MgAg2SiSe4 (space group I-42m), +3% uniaxial strain along [001], other dimensions held
functional: r2SCAN
minimum optical phonon frequency ω_min at the Γ point (imaginary modes negative): 42.24 cm-1

K2BaMo2O8 (space group R-3m)
functional: MACE-MPA-0+D3(BJ) (machine-learned potential)
minimum optical phonon frequency ω_min at the Γ point (imaginary modes negative): -50.33 cm-1

Cd3Zn2STe4 (space group Cm), -3.6% biaxial strain in the (010) plane, other dimensions held
functional: PBEsol
minimum optical phonon frequency ω_min at the Γ point (imaginary modes negative): 23.57 cm-1

Ba2P (space group I4/mmm), on the lattice of Ba2As
functional: PET-MAD-S 1.6 (machine-learned potential)
minimum optical phonon frequency ω_min at the Γ point (imaginary modes negative): 19.54 cm-1